DFT results

formula	symmetry	functional	computed band gap [eV]
tetragonal LiBeP	P4/nmm, tetragonal	HSE06	1.76
MgB4	Pnma	r²SCAN	0.45